DFT results

Within DFT-r2SCAN, H_{i}^× in MgCaSr14 (P4/mmm, no. 123) (simulation box of 32 atoms) is found to have a maximum host-atom displacement Δr_max of 0.175 angstrom. Within r2SCAN+D3(BJ), H_{i}^× in ThNAt (P4/nmm, no. 129) (simulation box of 24 atoms) is found to have a maximum host-atom displacement Δr_max of 0.026 angstrom. F_{i}^× in ZrSSe (Pnma, no. 62) (simulation box of 24 atoms) was studied in DFT-r2SCAN, where its maximum host-atom displacement Δr_max equals 0.248 angstrom. Within DFT-r2SCAN, Li_{i}^× in WRaF6 (R-3m, no. 166) (simulation box of 24 atoms) is found to have a maximum host-atom displacement Δr_max of 0.440 angstrom. Within DFT-r2SCAN, S_{i}^× in CdBeSSe (P3m1, no. 156) (simulation box of 36 atoms) is found to have a maximum host-atom displacement Δr_max of 1.658 angstrom. Within DFT-r2SCAN, V_{Ta}^× (site 4 of 5) in MoTa7 (Pmmm, no. 47) (simulation box of 32 atoms) is found to have a maximum host-atom displacement Δr_max of 0.158 angstrom. Ar_{i}^× in ZrNa2F6 (P-31m, no. 162) (simulation box of 27 atoms) was studied in DFT-PBEsol, where its maximum host-atom displacement Δr_max equals 1.772 angstrom. Within DFT-r2SCAN, a neutral Cr interstitial in CsCr5Se8 (C2/m) (28-atom cell) is found to have a maximum host-atom displacement Δr_max of 0.525 angstrom. Within DFT-HSE06, He_{i}^× in BeO (P63/m, no. 176) (simulation box of 36 atoms) is found to have a maximum host-atom displacement Δr_max of 0.012 angstrom. Within DFT-r2SCAN, a neutral Sn interstitial in MgFeSn2O6 (R3) (40-atom cell) is found to have a maximum host-atom displacement Δr_max of 1.460 angstrom. O_{i}^× in Al5LiO8 (P4332, no. 212) (simulation box of 56 atoms) was studied in DFT-r2SCAN, where its maximum host-atom displacement Δr_max equals 0.766 angstrom. Within DFT-r2SCAN, Ni_{i}^× in NiTi4Zr3Si8 (Pm, no. 6) (simulation box of 32 atoms) is found to have a maximum host-atom displacement Δr_max of 1.283 angstrom.